First-principles data

formula & symmetry & functional & states at the Fermi level [per eV per atom] \\
\hline
Ti3TaZn2 & Pmmm, no. 47 & DFT (r2SCAN) & 0.74 \\
Ti4TaN4 & I4/m & DFT (r2SCAN) & 0.40 \\
ScMn3Ni8 & P3m1 & DFT (r2SCAN) & 1.00 \\
ZrCoSi2 & Immm, no. 71 & DFT (r2SCAN) & 0.30 \\
Ni3IrGa2 & P2/m & DFT (r2SCAN) & 0.65 \\
ScAuP2 & P4/nmm, no. 129 & DFT (r2SCAN) & 0.31 \\
Ti3GaC & Cmmm, no. 65 & DFT (r2SCAN) & 0.53 \\
ScMgIn & P63/mmc, no. 194 & DFT (r2SCAN) & 0.67 \\
DyTl3 & Pm-3m & DFT (r2SCAN) & 0.47 \\
Sr2PtAg2 & Cmcm, no. 63 & DFT (r2SCAN) & 0.39 \\
Mn3Ru4Ga & Pmmm, no. 47 & DFT (r2SCAN) & 0.57 \\
Mg5RhPd4 & P4/mmm, no. 123 & DFT (r2SCAN) & 0.27 \\
Ca4CuAu3 & Pmm2 & DFT (r2SCAN) & 0.59 \\
La2RuIrIn4 & Amm2, no. 38 & DFT (r2SCAN) & 0.38 \\
Zr3GeN & Cmcm, no. 63 & DFT (r2SCAN) & 0.44 \\
Sc2GaGe2 & Immm, no. 71 & DFT (r2SCAN) & 0.44 \\